Calculations on V_As near the In0.5Al0.5As/In0.5Ga0.5As(001) interface, with the In0.5Al0.5As pseudomorphic (0.7 Å into the In0.5Ga0.5As from interface 1, at a site bonded to 1 Al + 1 Ga + 2 In) with DFT-HSE06 (remark: one site in one model; one charge is only metastable; this method missed its lab check) yield a transition level above valence band of In0.5Al0.5As (+3/+1) of -0.08 eV, a transition level below conduction band of In0.5Al0.5As (+3/+1) of 1.41 eV, a transition level above valence band of In0.5Ga0.5As (+2/+1) of -0.59 eV, a transition level below conduction band of In0.5Ga0.5As (+2/+1) of 1.10 eV, a transition level above valence band of In0.5Al0.5As (+2/+1) of -0.37 eV and a transition level below conduction band of In0.5Al0.5As (+2/+1) of 1.70 eV.